GdAgSi (P-62m), (10-10) surface, 18.1 Å film by hybrid DFT (HSE06) (remark: doubtful: it includes the strain energy of another functional's geometry) → surface energy per unit area 1.5 J m-2